Compound	Symmetry	Theory	Remark	Heat of formation [eV/atom]	lab value
Ti₃TaNb₂W₃Al₃	Imm2, #44	SevenNet-0 (machine-learned potential)	-	-0.25	-
CuGeNO	Pmmn, #59	PBEsol	-	-0.25	-
Cu₂PtAl₃	Cmmm, #65	r²SCAN	-	-0.48	-
Ni8SnGe	C2/m	BEEF-vdW	-	0.02	-
Ga7P4As2Sb	R3m	WC	doubtful: it includes the strain energy of another functional's geometry	-0.30	-
ZrRuAg₂	I4/mmm, #139	MS2	-	-0.15	-
KAu₃S₂	P3̄m1, #164	PBEsol	-	-0.39	-
B2NP	Pmn21	LDA	-	-0.51	-
NiCu₅	P6̄m2, #187	vdW-DF-cx	-	0.01	-
chalcopyrite ZnSiP2	I-42d	r²SCAN	-	-0.40	formation enthalpy -123.9 kJ/mol
Ca₂ZnTe₂S	Immm, #71	WC	-	-1.29	-
IrNiPb₄	P4/mmm, #123	HSE06	-	0.09	-
FrCsAgInCl₆	F4̄3m, #216	PBEsol	-	-1.44	-
ordered Sn₀.₅Si₀.₂₅Ge₀.₂₅Se₂	P1̄, #2	LDA	doubtful: it includes the strain energy of another functional's geometry	-0.26	-
CsLuSeTe	R3m, #160	r²SCAN	-	-1.73	-
RhCu₂Zn₃	P4/mmm, #123	HSE06	doubtful: it includes the strain energy of another functional's geometry	-0.28	-
Na₂AcLuSe₄	P2/m, #10	rMS-RPBEl	-	-1.67	-
ordered PbSe₀.₂₅Te₀.₇₅	P4/mmm, #123	PET-OMAD-S (machine-learned potential)	-	-0.40	-
LaPdZnGe₂	I4̄m2, #119	PET-MAD-S 1.6 (machine-learned potential)	-	-0.76	-
TaZrC	P31m, #157	SevenNet-0 (machine-learned potential)	-	-0.62	-
Cs₂NaInH₆	Fm3̄m, #225	HSE06	doubtful: it includes the strain energy of another functional's geometry	-0.14	-
strontium aluminum niobate	Fm3̄m, #225	HSE06	-	-3.15	-
AuGaSn	F4̄3m, #216	WC	-	-0.11	-
YIrSi₃	I4mm, #107	HSE06	-	-0.89	-